First-principles data

[BEEF-vdW, on RPBE's structures] Lu2AuHg [Fm-3m], (110) surface: energy of adsorption Ead of hydrogen at the BEEF-vdW level = -0.62 eV, BEEF-vdW-computed energy of adsorption for CO = -1.06 eV, hydrogen adsorption energy minus CO adsorption energy calculated with the BEEF-vdW functional = 0.45 eV
[BEEF-vdW, on RPBE's structures] hexagonal HfTaB4 [P6/mmm, no. 191], (10-12)-oriented surface: energy of adsorption Ead of hydrogen at the BEEF-vdW level = -0.62 eV